Computed values

## stannite Cu₂ZnSiTe₄
r2SCAN results
lattice thermal conductivity along the a axis at 300 K from the Boltzmann transport equation with r2SCAN: 9.29 W/mK
lattice thermal conductivity along the b axis at 300 K (BTE, r2SCAN): 9.29 W/mK
κ_L,c(300 K) from DFT (r2SCAN) + phonon BTE: 7.32 W/mK
cutoff MFP giving half of the total lattice thermal conductivity at 300 K by the BTE with the r2SCAN meta-GGA: 145.7 nm
mean κ_lat at 300 K with no phonon–isotope scattering (r2SCAN phonon BTE): 8.86 W/mK
r2SCAN BTE 4ph share of heat-carrying phonon scattering at T = 300 K: 15.0 %

## Sr₂Pd₃As₃ (Immm, No. 71)
anisotropic Eliashberg theory in r2SCAN results
anisotropic Eliashberg T_c (r2SCAN, with any spin-orbit correction): 0.5 K